Simulation summary

Formula  System  Theory  Strain energy per atom [meV per atom]  Uniaxial stress (tension positive) [GPa]
L12 PtNi<sub>3</sub>  ε_[110] = +1.5%, uniaxial  PET-OMat-S (machine-learned potential)  1.933  3.300